DFT results

anatase TiO2 (I41/amd, no. 141), Al atom occupying a Ti lattice site (AlTi), charge +1, spin 1, about Cs symmetry, nucleus: Ti with 6 O at 1.85 to 2.28 Å, 2.06 Å from the atom with the most spin / r2SCAN on HSE06 geometries (remark: a lower, rearranged state exists) / quadrupole coupling eQVzz/h of ⁴⁷Ti: 36.0 MHz / net spin on the atom (in its Voronoi cell): -0.041 electrons